DFT results

InAl7N8 (P3m1) by CHGNet 0.3.0 (machine-learned potential) → volume 11 Å³ per atom
MgSn2O3 (#36) by DFT (PBE) → volume 18 Å³ per atom